Computed values

crystal & space group & case & theory & remark & result & experiment \\
\hline
tetragonal FeCoBaAs2 & No. 119 & under biaxial strain of +1% in the (001) plane & DFT-PBEsol & - & unit-cell edge length a 3.903 Å; c lattice constant 12.56 Å; density ρ 6.979 g cm⁻³; avg. NN distance rNN 2.517 Å; shortest bond length from Ba to its first coordination sphere 3.355 Å; longest Ba bond length in the first coordination shell 3.903 Å & - \\
beta-Mg2P2O7 & C2/m & +0.8% biaxial strain in the (001) plane & PBE+D3(BJ) & - & harmonic mean of the directional hole effective masses 2.187 mₑ & - \\
AlSb & F-43m & -4.5% biaxial strain in the (001) plane, other dimensions held & r²SCAN+rVV10 & - & electron effective mass m* 0.30 mₑ & unstrained AlSb (F-43m): electron mass = 0.3 m_e (mean value) \\
CsCl-type RbBr & - & - & DFT (r2SCAN) & doubtful: it includes the strain energy of another functional's geometry & energy relative to the rock-salt phase 23.07 meV/atom & - \\
monoclinic Cd4MgO5 & No. 8 & -1% [010] uniaxial strain & HSE03 & doubtful: it includes the strain energy of another functional's geometry & total energy per atom referenced to zero strain 0.606 meV/atom & - \\
VMoGe4 & P21/m & -1% uniaxial strain along [100] & DFT-PBEsol & - & unit-cell edge length a 6.241 Å; length of lattice vector b 3.410 Å; c lattice constant 8.546 Å; density ρ 7.988 g cm⁻³; avg. NN distance rNN 2.555 Å; shortest bond length from V to its first coordination sphere 2.514 Å & - \\
tetragonal HgSiN2 & No. 122 & under 2.5 GPa & PET-MAD-S 1.6 (machine-learned potential) & - & V/N 12 Å^3/atom & - \\
wurtzite GaAs & P63mc & +1.5% uniaxial strain along [0001] & GW (G₀W₀@PBE) & - & theoretical E_gap 1.0 eV & GaAs (phase not stated): band gap = 1.43 eV (low-temperature grown) \\
trigonal Cd2CaSb2 & No. 164 & at the lattice parameters of CaMn2Sb2 & DFT (r2SCAN) & without LO-TO splitting & top zone-centre optical mode 191 cm-1 & - \\
rhombohedral Au4Fe & No. 166 & - & EAM (force field) & - & Hill-averaged shear modulus GH 35.27 GPa; polycrystalline Young's modulus (Hill) 98.75 GPa; C11 238.1 GPa; C12 148.1 GPa; C13 124.8 GPa; C33 216.4 GPa & - \\
rhombohedral MnMg4O5 & No. 166 & -0.8% [0001] uniaxial strain & PBE+U & - & maximum site-projected spin moment 4.526 Bohr magnetons & - \\
orthorhombic NiCoGeSi & No. 26 & +1.5% [010] uniaxial strain, lateral dimensions fixed & DFT-PBEsol & - & N(E) within ~0.2 eV of EF 0.343 states/eV per atom; total energy per atom referenced to zero strain 2.228 meV/atom; uniaxial stress (tension positive) 3.829 GPa & - \\